GeAs2STe3, sheet, on the lattice of GeSb2STe3; LDA; ⟨dNN⟩ 2.756 angstrom; height difference Δz between the highest and lowest atoms 9.393 angstrom; avg. 1NN shell distance (As site) 2.794 angstrom
InGaAlP3 in Cm, +1.6% (100) biaxial strain, out-of-plane dimension fixed; r²SCAN; ⟨dNN⟩ 2.410 angstrom; d_min(P–first shell) 2.378 angstrom; longest P–X distance (X = first-shell neighbor) 2.578 angstrom
W2Mo2SeTe7 in Pm, +2% (001) biaxial strain, out-of-plane dimension fixed; PBE+D3(BJ); ⟨dNN⟩ 2.702 angstrom; d_min(Mo–first shell) 2.542 angstrom; longest Mo–X distance (X = first-shell neighbor) 2.899 angstrom
Al2Te3, 2D form; PBEsol; ⟨dNN⟩ 2.738 angstrom; height difference Δz between the highest and lowest atoms 6.585 angstrom; unit-cell parameter a 3.952 angstrom; avg. NN distance at the Al site (6 neighbors) 2.820 angstrom
ZrN in Fm-3m, using the TiN cell parameters; PBEsol; ⟨dNN⟩ 2.103 angstrom; avg. NN distance at the Zr site (6 neighbors) 2.103 angstrom
TiS2, 2D form, using the TiSe2 cell parameters; PBEsol; ⟨dNN⟩ 2.426 angstrom; height difference Δz between the highest and lowest atoms 2.753 angstrom; avg. NN distance at the S site (3 neighbors) 2.426 angstrom
BaSrZrTiO6 in F-43m, +2% biaxial strain in the (001) plane, other dimensions held; r²SCAN; ⟨dNN⟩ 2.188 angstrom; d_min(O–first shell) 1.969 angstrom; longest O–X distance (X = first-shell neighbor) 2.129 angstrom
Sc2InAl2N5 in R-3m, +4.5% shear strain between [11-20] and [1-100]; PBE; ⟨dNN⟩ 2.131 angstrom; d_min(N–first shell) 2.061 angstrom; longest N–X distance (X = first-shell neighbor) 2.321 angstrom